Simulation summary

DFT-PBEsol predicts that a neutral Mg interstitial in Mg3Cd5S6Se2 in Cm (32-atom cell, from the pure elements) has a formation energy of 1.50 eV. DFT (r2SCAN) predicts that a neutral chromium antisite on the tungsten site (14-fold site) in CrW₈ in No. 139 (W-rich limit, 27-atom supercell) has a formation energy of 0.06 eV. DFT-PBEsol gives a neutral Zn vacancy in a sheet of ZnIn2S4 (28-atom cell, from the pure elements) a formation energy of 4.01 eV. hybrid DFT (HSE06) gives a neutral vacant iridium site (next to 1 Ir, 3 Mg and 8 Zn) in Zn₆Ir₃Mg₂ in No. 12 (33-atom supercell, elemental reference states) (remark: doubtful: it includes the strain energy of another functional's geometry) a formation energy of 1.22 eV. optB88-vdW predicts that a neutral vacant barium site in PtBa₂LiO₆ in No. 225 (40-atom supercell, elemental reference states) (remark: doubtful: it includes the strain energy of another functional's geometry) has a formation energy of 9.59 eV. DFT-PBEsol predicts that a neutral vacant lithium site in LiO in No. 136 (Li-rich limit, 32-atom supercell) has a formation energy of 3.75 eV. DFT-PBEsol gives a neutral vacant potassium site in Be₄KAs₃ in No. 123 (32-atom supercell, elemental reference states) a formation energy of 1.88 eV. rVV10 predicts that neutral interstitial tellurium in ordered W₀.₂₅Mo₀.₇₅S₁.₇₅Te₀.₂₅ in No. 6 (24-atom supercell, elemental reference states) (remark: doubtful: the cells may differ in a second way, such as a distortion that only some of them made, so their differences needn't come from the stated change) has a formation energy of 2.88 eV. r2SCAN+SOC gives a neutral magnesium antisite on the gallium site in AlGa₂LaMg in No. 119 (25-atom supercell, elemental reference states) (remark: doubtful: it includes the strain energy of another functional's geometry) a formation energy of 1.14 eV. DFT (r2SCAN) gives a neutral calcium antisite on the gallium site (4-fold site) in SnGa₃Ir₄Ca₂ in No. 115 (30-atom supercell, elemental reference states) a formation energy of 0.56 eV. MACE-MPA-0 (machine-learned potential) gives a neutral Si vacancy (site 11 of 15) in SnSi15 in P3m1 (64-atom cell, Sn-rich) (remark: doubtful: the cells may differ in a second way, such as a distortion that only some of them made, so their differences needn't come from the stated change) a formation energy of 2.96 eV. DFT-PBEsol predicts that a neutral vacant oxygen site in Sn₂Ti₆O in No. 225 (36-atom supercell, elemental reference states) has a formation energy of 5.33 eV. DFT-PBEsol predicts that a neutral iridium antisite on the gallium site (next to 4 Ga, 2 Hf and 8 Ir) in Ga₅Ir₆Hf in No. 71 (24-atom supercell, elemental reference states) has a formation energy of 2.46 eV. r2SCAN+D3(BJ)+SOC predicts that a neutral vacant tin site (site 1 of 4) in ordered SnS₁.₂₅Te₀.₇₅ in No. 156 (36-atom supercell, elemental reference states) (remark: doubtful: it includes the strain energy of another functional's geometry) has a formation energy of 5.04 eV. PET-OMat-S (machine-learned potential) predicts that a neutral Sc vacancy (10-fold site) in Sc4InS2 in Cmcm (28-atom cell, from the pure elements) has a formation energy of 1.90 eV. DFT (r2SCAN) gives neutral interstitial fluorine in CsClF₆ in No. 148 (24-atom supercell, elemental reference states) a formation energy of 0.51 eV. hybrid DFT (HSE06) predicts that a neutral vacant lanthanum site in Sn₂AuPdLa in No. 2 (30-atom supercell, elemental reference states) (remark: doubtful: it includes the strain energy of another functional's geometry) has a formation energy of 4.41 eV. DFT (LDA) predicts that a neutral S-on-W antisite in TaWS2Se2 in P3m1 (24-atom cell, from the pure elements) has a formation energy of 5.10 eV. DFT (r2SCAN) predicts that the neutral hydrogen interstitial in Zn₅MgO₆ in No. 115 (48-atom supercell, elemental reference states) has a formation energy of 1.52 eV. DFT-PBEsol predicts that a neutral arsenic antisite on the phosphorus site in Nb₃As₂P in No. 44 (36-atom supercell, elemental reference states) has a formation energy of 0.72 eV. DFT (r2SCAN) predicts that a neutral Cu interstitial in Ta4CuTe4Se4 in I-4m2 (26-atom cell, from the pure elements) has a formation energy of 0.25 eV. rev-vdW-DF2 predicts that a neutral vacant tellurium site (site 1 of 6) in Hg₅CdTe₆ in No. 1 (24-atom supercell, elemental reference states) (remark: doubtful: it includes the strain energy of another functional's geometry) has a formation energy of 1.22 eV. optB88-vdW predicts that a neutral vacant cadmium site (site 2 of 4) in ordered CdS₀.₇₅Se₀.₂₅ in No. 6 (32-atom supercell, elemental reference states) (remark: doubtful: it includes the strain energy of another functional's geometry) has a formation energy of 3.82 eV. DFT (r2SCAN) gives a neutral platinum antisite on the aluminum site in AlPdPt₆ in No. 123 (32-atom supercell, elemental reference states) a formation energy of 2.85 eV. DFT-PBEsol predicts that a neutral Ag vacancy in Sc4AgGa2Al in R-3m (32-atom cell, from the pure elements) has a formation energy of 1.04 eV. hybrid DFT (HSE06) gives a neutral N vacancy (site 1 of 6) in HfNb3V2N6 in P3m1 (48-atom cell, from the pure elements) (remark: doubtful: it includes the strain energy of another functional's geometry) a formation energy of 2.58 eV. DFT-PBEsol predicts that a neutral vacant arsenic site (site 1 of 4) in AlIn₆As₄Sb₃ in No. 160 (42-atom supercell, elemental reference states) (remark: doubtful: it relaxed to a cell whose proportions differ from the given one's by over 8%) has a formation energy of 1.94 eV. hybrid DFT (HSE06) predicts that a neutral vacant platinum site in PtRhScY in No. 99 (32-atom supercell, elemental reference states) (remark: doubtful: it includes the strain energy of another functional's geometry) has a formation energy of 2.22 eV. DFT (r2SCAN) predicts that a neutral platinum antisite on the silver site (next to 5 Ag and 7 Pt) in Ag₅Pt₇ in No. 25 (Pt-rich limit, 36-atom supercell) has a formation energy of 0.14 eV. DFT (r2SCAN) gives a neutral vacant oxygen site in CuSr₂O₂ClI in No. 107 (35-atom supercell, elemental reference states) a formation energy of 2.88 eV. hybrid DFT (HSE06) gives a neutral N interstitial in BaYCo4P4 in P4/mmm (40-atom cell, from the pure elements) (remark: doubtful: it includes the strain energy of another functional's geometry) a formation energy of -2.33 eV. DFT (r2SCAN) gives a neutral copper antisite on the rhodium site in Cu₄AuRh in No. 216 (24-atom supercell, elemental reference states) a formation energy of 0.16 eV.